Compound  Case  Method  Remark  Width of a shear domain wall in the Frenkel–Kontorova model [nm]
antiparallel PtSe2 homobilayer switching from AbC AcB to AbC BaC stacking by interlayer sliding  at +4% biaxial strain, sites lettered from the bottom, anions in capitals  LDA  the same calculation in r2SCAN+rVV10 missed its lab check  2.64